PET-MAD-S 1.6 (machine-learned potential) run on Mg2ZnO3 (I4/mmm) finished: mean phonon thermal conductivity κph at a temperature of 300 K = 17.66 W/(m K), lattice contribution to the thermal conductivity normal to the c axis at 300 K = 19.37 W/(m K), Tr(κL)/3 at 300 K with zero isotopic mass variance = 18.30 W/(m K)
PBEsol+DMFT run on TiAu4 (I4/m) finished: maximum PM-phase persistent d-shell moment = 0.348 μ_B, highest instantaneous on-site magnetic moment of the d electrons = 1.687 μ_B, QP mass enhancement = 1.293
HISS+SOC run on LaThN2I (P21/m) finished: computed VBM–CBM gap = 3.3 eV
PBEsol run on In2CH2 (P-3m1) finished: electron band mass = 0.14 mₑ